C adatom overlayer on Rh(211), periodic surface cell of 1.07 square nanometres | optB88-vdW//rev-vdW-DF2 (remark: the surface itself rearranges; at best metastable in rev-vdW-DF2) | mean energy of formation per adsorbate from CH$_4$(g) and H$_2$(g) at 15.9 per nm² 2.07 eV
a-InGaZnO$_4$ cooled at a rate of 3 × 10¹² K/s, Zn atom (bonded to 5 O; 3.60 Å from the defect) at interstitial H (charge -1; as H on metal; nearest metals Zn at 1.8 Å, In at 2.0 Å, In at 2.4 Å, Ga at 2.7 Å and Ga at 2.7 Å) | r²SCAN (remark: not checked against measurements; a learned potential made the glass; usually not the lowest form at this charge; without the cell's charged background, about 0.2 eV higher per unit of positive charge; with the core hole its sign may differ) | Zn 1s XPS binding energy shift (initial-state approximation) referenced to the mean of all Zn sites in the defect-free film -0.35 eV | initial-state Zn 1s core-level binding energy shift relative to the same atom in the defect-free structure -0.12 eV
Si(CH₃)(OH)* → SiCH₃* + OH* on W(110) | harmonic transition-state theory on RPBE//rev-vdW-DF2 | 200 °C forward rate constant, log10(k/s⁻¹) 11.5 | 300 °C forward rate constant, log10(k/s⁻¹) 11.8 | 400 °C forward rate constant, log10(k/s⁻¹) 11.9 | log10 of the reverse reaction rate per site in s⁻¹ at unit coverages and 300 °C 5.7
unsupported (10$\bar{1}$0) nanosheet of 6 cation layers taken from the wurtzite polymorph of ZnO (P6_3mc), 2×1 cell, with 1 × (O replaced by 2 F) on each face per 34 Å² cell | r²SCAN+rVV10 (remark: not checked against measurements) | fraction of the bulk polar displacement present at the slab centre, along the bulk polar direction 100 % | magnitude of the cation off-centring relative to the anions, parallel to the surface, at the centre of the film 0.625 Å | magnitude of the cation off-centring relative to the anions, perpendicular to the surface, at the centre of the film 0.000 Å
gaseous SnCpMe3, name: (cyclopentadienyl)trimethyltin | ωB97X-D3(BJ) | energy of zero-point vibrations 5.235 eV
electron-induced breakup of a free HNiPr$_2$ molecule into structurally rearranged NiPr$_2$⁺, a neutral hydrogen atom and 2 outgoing electrons, parent molecule: diisopropylamine | B2GP-PLYP-D3(BJ)//ωB97X-D3(BJ) (remark: this method's mean absolute error is over its lab check's limit) | thermodynamic threshold energy at 0 K 8.95 eV
amorphous In$_2$O$_3$, In atom (neighbours O at 2.07, 2.11, 2.12 and 2.27 Å; nearest metal In at 3.04 Å; 2.11 Å from the defect) at an O vacancy (charge +1; the missing O was bonded to 3 In; nearest metals In at 2.0 Å, In at 2.1 Å, In at 2.5 Å, In at 3.4 Å and In at 3.7 Å) | LAK on r²SCAN geometries (remark: not checked against measurements; a learned potential made the glass; the isotropic part lacks core polarization; this form is never the stable one in HSE06) | ¹¹⁵In Fermi contact hyperfine coupling 1040 MHz | smallest-magnitude eigenvalue of the In-115 hyperfine matrix 974 MHz | intermediate-magnitude principal value of the ¹¹⁵In hyperfine tensor 976 MHz | strongest principal hyperfine coupling to the indium-115 nucleus 1169 MHz
magnesium- and tantalum-codoped wurtzite AlN, with 16.7% and 8.33% of cation sites occupied, respectively, +1% biaxially strained (0001) film, disorder represented by a single Al$_{36}$Mg$_8$Ta$_4$N$_{48}$ SQS, concerted polarization flip through the flat-layered hexagonal structure | GGA-PBEsol (remark: the same calculation in r2SCAN+rVV10 missed its lab check; real films switch at far lower fields) | intrinsic coercive field from the maximum slope of the switching path, forward 22.1 MV/cm | homogeneous-switching coercive field from the path's steepest slope, backward 20.6 MV/cm
amorphous mixed oxide of indium, gallium and zinc in the atomic proportions 2:2:1, O atom (of a hydroxyl; neighbours Zn at 2.02 Å (which has 4 O), Ga at 2.03 Å (5 O), In at 2.30 Å (6 O); H at 0.971 Å; 0.97 Å from the defect) at interstitial H (charge +1; as a hydroxyl; nearest metals Ga at 2.4 Å, In at 2.5 Å, Ga at 2.5 Å, Zn at 2.6 Å and Ga at 2.9 Å) | LAK on r²SCAN geometries (remark: such values missed their lab check; a learned potential made the glass) | nuclear quadrupole coupling constant C_Q of ¹⁷O -5.99 MHz | η (EFG) 0.44
monoclinic (P21/c) ZrO2 with Ce on 6.25% of the cation sites, clamped to the polar phase's (111) plane at +2% biaxial strain, in its own lowest orientation, one quasi-random Zr30Ce2O64 cell | r²SCAN (remark: not checked against measurements) | average low-frequency dielectric constant at constant strain 22.8 | clamped out-of-plane static dielectric constant, long axis tilted ~55° and 2-fold axis ~55° from the film normal, the normal lying within the obtuse angle 23.6 | orientationally averaged ε$_∞$ 5.13 | smallest principal static relative permittivity, strain-clamped 19.4 | intermediate principal clamped static permittivity ε^S 24.1 | highest principal static relative permittivity at constant strain 25.0
tetragonal (P42/nmc) ZrO2 with Sc on 6.25% of the cation sites and V on 6.25% of the cation sites, stress-free, one quasi-random Zr28Sc2V2O64 cell | r²SCAN+rVV10 | ECN(Sc) 6.4 | d$_{mean}$(Sc), bond length 2.169 Å | ECN(Zr) 6.5 | d$_{mean}$(Zr), bond length 2.143 Å | ECN(V) 4.0 | d$_{mean}$(V), bond length 1.744 Å
TiN(111), with a full layer of O in the places of the next N, after adsorbing 19.4 Cl per nm², 0.93 nm² cell | rev-vdW-DF2//r²SCAN+rVV10 (remark: a rebuilt layer, which a real surface needn't reach) | work function 6.47 eV | work function shift with respect to the unmodified surface 0.66 eV
Ti-N scission by NH$_3$ at an oxidized Ti nitride surface (aqueous, cluster model Ti(OH)$_3$-NHTi(OH)$_3$), plus 3 explicit H2O, etchant conc. 1 M, route beginning with attachment of the incoming group to the metal | ωB97M-V/C-PCM//B3LYP-D4 (remark: this method missed its lab check; the change with temperature is unreliable; the metal has fewer neighbors than in many solids, so may react far more easily than its film; the metal may hold too few waters; ωB97M-V's barriers on metals are below measured ones; forms with a further bridge, which can be much lower, were left out) | log10 k (Eyring, per bond, k in s⁻¹, 80 °C, 1 M etchant) 6.4
pristine copper (111) substrate, surface Cu atom (bonded to 9 Cu, and to Ge of the adsorbate; level with the adsorbate-free surface's top heavy atom; one of 2 alike) beside reacted GeI4 (split into GeI (on Cu) and 3 × I (on Cu)), coverage 1.14 × 10¹⁴ cm⁻² | r²SCAN ΔSCF on r²SCAN+rVV10 geometries (remark: its lab check passed, but had no case like this; other products may be lower) | Cu 2p3/2 XPS peak position on a Fermi-referenced binding-energy scale calibrated with one measured line 932.97 eV | Cu 2p3/2 relative binding energy (substrate line set to zero) 0.17 eV | initial-state term of ΔE$_B$(Cu 2p3/2) relative to the substrate line 0.16 eV | relaxation contribution to the Cu 2p3/2 chemical shift with respect to the substrate peak 0.01 eV
conversion of Si$_2$H$_6$* + Cl* to SiH$_3$SiH$_2$* + HCl* on the Si termination of C49-TiSi$_2$(021) (cell axes a < c < b) | harmonic transition-state theory on rev-vdW-DF2 (remark: this method missed its lab check on barriers; DFT didn't follow the whole path) | lg(k$_f$/s⁻¹) at 200 °C, site-normalised, unit coverages 4.2 | lg(k$_f$/s⁻¹) at 300 °C, site-normalised, unit coverages 5.7 | lg(k$_f$/s⁻¹) at 400 °C, site-normalised, unit coverages 6.7 | log10 of the reverse reaction rate per site in s⁻¹ at unit coverages and 300 °C 9.6
alpha-beryllium monoxide, hafnium dopant on a beryllium site (Hf$_{Be}$) | HSE (remark: spin-orbit coupling matters here, and is left out; less sure for a partly filled d or f shell; the host's gap may be too narrow) | trap level E$_t$ − E$_v$ (−3/−1) 8.29 eV | trap depth E$_c$ − E$_t$ (−3/−1) 1.27 eV | trap level E$_t$ − E$_v$ (−4/−3) 8.43 eV | trap depth E$_c$ − E$_t$ (−4/−3) 1.13 eV
hydroxylated monoclinic ZrO2(-111), with 4.5 bridging OH per nm², carrying the product of O-H* + MoO2Cl2 → O-MoO2Cl* + HCl, reaction MoO2Cl* + H2 → MoHO2* + HCl, 1.33 nm² periodic slab, gas held at 10 Pa | transition-state theory on r²SCAN+rVV10 (remark: not checked against measurements; the precursor's own reaction is doubtful) | Arrhenius activation energy of the surface reaction starting from the adsorbed state at 250 °C 1.68 eV | log10 of the frequency factor for reaction of the adsorbed molecule in s⁻¹ at 250 °C 11.7 | common logarithm of the forward reaction rate coefficient (per second, from the adsorbed state) at 250 °C -4.5 | log10 of the backward rate constant (s⁻¹) at 250 °C 11.0 | Arrhenius-form activation energy for release of the gaseous product from the surface at 250 °C 0.18 eV | lg(A/s⁻¹), desorption of the gaseous product, T = 250 °C 14.7
near-interface C_O with added F in a-SiO$_2$/a-InGaZnO$_4$ (model 2), 4.0 angstroms inside the InGaZnO$_4$ (amorphous) from interface 1 | HSE (remark: one site in one model; includes a wider rearrangement of the stack; an unsure charge correction; not checked against measurements) | energy of reaction for passivation, atoms referenced to F$_2$ molecules, Fermi energy at midgap of a-InGaZnO$_4$ (negative = exothermic) -2.95 eV | reaction energy of passivation by HF with release of 1/2 H$_2$, Fermi level at midgap of amorphous InGaZnO$_4$ (negative = exothermic) -0.04 eV
anatase TiO2 with 2 Si for Ti in 8 formula units, one quasi-random cell, stress-free, space group C2/m, the ideal anatase cell's axes a ≤ b, single domain at 0 K and fixed strain | GGA-PBEsol (remark: the same calculation in r2SCAN+rVV10 missed its lab check) | smallest principal static dielectric constant ε$_s$,min 22.8 | intermediate principal component of the diagonalized static dielectric tensor 34.2 | largest eigenvalue of the static dielectric tensor 35.7
rutile magnesium difluoride, indium dopant on a magnesium site (In$_{Mg}$) | DD-RSH-CAM | nearest-neighbour distance d$_{NN}$ of In (neighbour: F), charge +1 2.04 Å | In dopant offset from the lattice site at q = +1 0.00 Å | nearest-neighbour distance d$_{NN}$ of In (neighbour: F), charge -1 2.37 Å | In dopant offset from the lattice site at q = -1 0.26 Å
(101)-oriented α-cristobalite SiO$_2$ with 4.9 single surface silanol groups per square nanometer, etch step (*O)2(*S)SiF + HF(g) → (*O)2SiF2 + *SH (HF breaking the Si-S back bond; S in place of one of the site's O neighbours), lateral cell size: 1.63 nm² | HSE06-D3(BJ)//r²SCAN+rVV10 with a CCSD(T) cluster correction (remark: not checked against measurements) | adsorption energy ΔE$_{ads}$ of the unreacted species (more negative = more strongly bound) -0.69 eV | energy of reaction (infinitely separated reactants to product) -0.12 eV
monoclinic hafnium(IV) oxide, silicon–carbon complex (Si$_{Hf}$–C$_{O}$), charge +1, spin 1/2, on the O site with 4 Hf at a mean 2.20 Å, about C1 symmetry, nucleus: C with 1 O at 1.44 Å, 1 Si at 1.85 Å and 2 Hf at 2.37 to 2.75 Å, part of the defect and with the most spin | DD-PBE0 on HSE06 geometries (remark: this charge is never the stable one) | A$_{iso}$(¹³C) 99.1 MHz | axial component b of the carbon-13 hyperfine tensor (A∥ = a + 2b) 68.7 MHz | atomic spin population (Voronoi partitioning) 0.730 electrons
cyclo[C(CH2CH3)CH2CH2CHCH] adsorbed on Ni-terminated δ-Ni2Si(100) (axes b < a < c) | rev-vdW-DF2 | net adsorbate charge (Bader partitioning of the electron density) -0.04 e | adsorbate-induced work function change, one adsorbate per 1.05 nm² -1.00 eV | highest harmonic wavenumber of the adsorbate 3097 cm⁻¹
an isolated pair of neutral V atoms, lowest electronic state found | scalar-relativistic r²SCAN | gap from the lowest to the next electron configuration found with the atoms 0.2 Å apart 0.03 eV | gap from the lowest to the next electron configuration found with the atoms 0.25 Å apart 0.39 eV | gap from the lowest to the next electron configuration found with the atoms 0.4 Å apart 0.52 eV | gap from the lowest to the next electron configuration found with the atoms 0.45 Å apart 0.03 eV | gap from the lowest to the next electron configuration found with the atoms 0.5 Å apart 0.51 eV | gap from the lowest to the next electron configuration found with the atoms 0.6 Å apart 0.81 eV
the reaction hfac* + CH3OH* → Hhfac* + CH3O* on Ru(0001), Hhfac: hexafluoroacetylacetone (enol), hfac: hexafluoroacetylacetonate | harmonic transition-state theory on r²SCAN+rVV10//rev-vdW-DF2 (remark: the same calculation in rev-vdW-DF2 missed its lab check on barriers) | log10 of the reverse reaction rate per site in s⁻¹ at unit coverages and 300 °C 10.6
interstitial N in the subsurface of Ni/Si-terminated NiSi(111), axes b < a < c, the most weakly bound atom of an adsorbed layer of 5.2 N atoms/nm² (4 per cell), with the others left on the surface, most stable site 2.15 to 4.3 Å deep | RPBE on rescaled rev-vdW-DF2 geometries (remark: the same calculation in rev-vdW-DF2 missed its lab check on pure metals; the layer reconstructs the surface, and other reconstructions may be lower) | energy relative to the N adatom 2.27 eV
dissociative electron ionisation of an isolated NbOBr$_3$ molecule giving neutral NbBr$_3$, O⁺ and 2 outgoing electrons | ωB97M-V//ωB97X-D3(BJ) (remark: not checked against measurements) | thermodynamic threshold energy at 0 K 21.06 eV
beta-trisilicon tetranitride, zirconium dopant on a silicon site (Zr$_{Si}$), total magnetic moment 1 μB for q = -1 and 0 μB for q = -2 | r²SCAN | generalized coordinate change ΔQ, charge states -1/-2 2.23 amu^½ Å | ΔR$_{max}$ between charge states -1 and -2 0.22 Å
uncovered Ir(111) surface, reaction TiCl3* → TiCl2* + Cl* (further dissociation; following TiCl4 → TiCl3* + Cl*; the grafted Ti is bonded to three Ir of the surface), 1.02 nm² simulation cell | transition-state theory on r²SCAN+rVV10 (remark: not checked against measurements) | lg(k/s⁻¹) at 100 °C 6.3 | lg(k/s⁻¹) at 200 °C 7.6 | lg(k/s⁻¹) at 300 °C 8.5 | lg(k/s⁻¹) at 400 °C 9.1
dissociation of adsorbed HCOOH into adsorbed HCOO and H on CH$_2$CHCH$_2$-precovered Mo(110) (2.7 CH$_2$CHCH$_2$ per nm²), periodic surface cell of 1.12 square nanometres | harmonic transition-state theory on optB88-vdW//rev-vdW-DF2 (remark: the same calculation in rev-vdW-DF2 missed its lab check on clean surfaces' barriers; the barrier may be too high, as the path starts above the reactants' lowest state; any barrier to entering the layer is left out) | log10 of the reactive sticking coefficient at 300 °C, neglecting site blocking by the layer 0.0
gas-phase dissociation SiH(OEt)2 → SiH(OEt) + OEt | B2GP-PLYP-D3(BJ)//ωB97X-D3(BJ) (remark: not checked against measurements; a structure keeps a stray imaginary mode) | bond dissociation energy at 0 K 3.36 eV
gas-phase reaction Ir(nacnac)3 → Ir(nacnac)2 + nacnac, nacnac: N,N'-dimethyl-2,4-pentanediiminato | PBE0-D3(BJ) | Ir-L bond length in the reactant (L = leaving ligand, bound through N) 2.062 Å | Σ(Wiberg-Mayer bond orders) to the leaving ligand 0.95 | sum of Bader atomic charges over the leaving ligand in the reactant -0.45 e | D$_e$ (frozen fragment geometries) 577 kJ/mol